Simulation summary

SnCdCa (P63mc) / DFT (PBEsol) / volume: 25.5 Å³ per atom
ordered Cd0.5Zn0.5Rh (Fm-3m) / PET-OMAD-S (machine-learned potential) / bulk modulus: 171 GPa